Calculated properties

CaAl4O7(110) (C2/c) deposited on CaGa4O7(110) (C2/c), lattice match 2 by r2SCAN+rVV10 with HSE06 band edges -> valence band discontinuity ΔEv (positive if higher in CaAl4O7) -0.0290 eV, conduction band discontinuity ΔEc (positive if higher in CaAl4O7) 1.37 eV
P63mc AlN(10-10) on C2/m MnPS3(001) by r2SCAN+rVV10 -> W_sep 0.459 J m⁻², minimum distance across the interface d_min 2.98 angstrom, interfacial dipole shift 0.205 eV
Ti3Al(0001) (P63/mmc)/BAs(111)A (F-43m) interface, lattice match 3 by r2SCAN+rVV10 (remark: this method failed a lab check: work of separation) -> W_sep 3.60 J m⁻²
Mg2Si(110) (Fm-3m) deposited on GaSb(110) (F-43m) by r2SCAN+rVV10 with HSE06 band edges -> valence band discontinuity ΔEv (positive if higher in Mg2Si) -0.142 eV, conduction band discontinuity ΔEc (positive if higher in Mg2Si) -0.218 eV